Compound & Space group & System & Theory & Remark & Result \\
\hline
conversion of HF and SiF(OH)(GeH3)2 to SiF2(OH)(GeH3) and GeH4 in an aqueous medium & - & undissociated molecules at 1 mol/L in pure water, no explicit solvent & ωB97M-V/SMD//B3LYP-D4 & checked against only a few measurements; the continuum hydrates HF too weakly & ΔG at 25 °C -142.8 kJ/mol; electronic energy of reaction -135.1 kJ/mol \\
alpha-aluminium oxide & R-3c, no. 167 & (La_Al–Hf_Al) defect complex, in its lowest form at each charge & DD-r²SCAN & not checked against measurements & ΔV_rel (q = +1, EF = EV) 28.4 Å3; relaxation volume for q = +1, EF at the CBM 36.5 Å3; rate of change of the formation energy with equibiaxial tensile strain in (001), charge +1, Fermi level at the top of the valence band -878 meV/%; strain sensitivity of the charged-state formation energy at the VBM, q = +1, uniaxial tensile stress along [100], signed per unit tensile strain -310 meV/% \\
the reaction Mo(N(CH3)2)4* + H* → Mo(N(CH3)2)3* + HN(CH3)2* on Mo(321) precovered with 10.8 H per nm² & - & 1.67 nm² cell & optB88-vdW//rev-vdW-DF2 & the same calculation in rev-vdW-DF2 missed its lab check on clean surfaces' barriers; the clean surface was searched harder than the layer; only an estimate, as no saddle converged; the clean surface's cell may differ in width; the clean surface's value is doubtful & ΔETS relative to the clean surface (gas-phase reference for both) 2.11 eV \\
Hf0.5Zr0.5O2:Ce (Pca2₁, Ce on 12.5% of cation sites) & - & (111) film at +2% biaxial strain, one quasi-random Hf14Zr14Ce4O64 cell & r2SCAN & not checked against measurements & calculated band gap (counting any defect levels) 2.18 eV \\
monoclinic hafnium dioxide & P21/c, no. 14 & (Sc_Hf–S_O) defect complex, charge 0, spin 1/2, on the O site with 3 Hf at a mean 2.08 Å, about C1 symmetry, nucleus: Hf with 6 O at 2.07 to 2.19 Å and 1 S at 2.44 Å, 2.44 Å from the atom with the most spin & r²SCAN on HSE06 geometries & this charge is never the stable one; the isotropic part lacks core polarization & ¹⁷⁷Hf isotropic hyperfine parameter a_iso -17.7 MHz; ¹⁷⁷Hf anisotropic hyperfine parameter b (A∥ = a + 2b) -0.83 MHz \\
C-type scandium(III) oxide & - & point defect Ir_Sc, on the 8a site with 6 O neighbours at a mean 2.12 Å & HSE06 & a further charge may be stable & highest stable defect charge state 3 e; lowest charge state that is stable -4 e \\
4-atom niobium cluster supported on bare β-Si3N4(0001) & - & lowest form found, unreacted with the surface & PBEsol & the same calculation in r2SCAN+rVV10 missed its lab check; an atom lies within the surface; the surface is metastable, as it has a lower form & E_form per atom (vs. bulk metal) 0.12 eV \\
4H-SiC & P63mc & P on Si's site next to interstitial C, in its lowest form at each charge & DD-r²SCAN & not checked against measurements & (0/−1) acceptor level above the valence band 2.19 eV; pressure dependence of the (0/-1) level above EV, d(ET − EV)/dP 3 meV/GPa; ∂(E_CBM − ε(0/-1))/∂P 0 meV/GPa \\
uncovered (110) surface of GeO2 with the rutile structure & - & ordered monolayer of the phosphonic acid C4H11O3P (R-PO(OH)2 → RPO3H* + H*, R = butyl, H* on a surface anion), 3.74 molecules per nm², 2 per cell & BEEF-vdW on rev-vdW-DF2 geometries & not checked against measurements; sensitive to the slab's thickness; a proton has passed between the heads, so the equation gives their average form & reaction energy per molecule relative to the uncoated surface and gas-phase molecules (negative = favorable) -2.06 eV \\
SiH2CH3 adsorbed on Ni/Si-terminated NiSi(111) precovered with 0.6 iPr-dad per nm² & - & 1.54 nm² cell, iPr-dad: 1,4-diisopropyl-1,4-diazabutadiene & rev-vdW-DF2 & - & net Bader charge of the adsorbate 0.03 e; change in work function due to adsorption 0.00 eV; highest harmonic vibrational frequency of the adsorbate 3009 cm^-1 \\
monoclinic InGaZnO4 (indium gallium zinc oxide) & P2/m, no. 10 & (Zn_Ga–Li_Zn) defect complex, Ga and Zn ordered in rows, charge +1, spin 3/2, about C1 symmetry, nucleus: In with 6 O at 2.15 to 2.24 Å, 4.45 Å from the atom with the most spin & HSE06 & - & NQCC of ¹¹⁵In 187 MHz; nuclear quadrupole coupling asymmetry η 0.51; net unpaired spin inside the atomic Voronoi polyhedron -0.001 electrons; s-orbital spin population in the atom's PAW sphere -0.002 electrons; integrated d spin density inside the atomic PAW sphere 0.001 electrons \\
amorphous Ga-Zn oxide (Ga:Zn = 1:1) & - & Zn atom (bonded to 5 O at 2.00 to 2.13 Å), defect-free, quenched sample 5 & r²SCAN with semicore states & such values missed their lab check; a learned potential made the glass & ⁶⁷Zn quadrupolar coupling constant C_Q 26.2 MHz \\